We ran DFT (PBEsol) on WNbTe4 (P-6m2) (-1% biaxial strain parallel to (0001)) and found that its DOS within ~0.2 eV of EF is 0.620 states/eV per atom.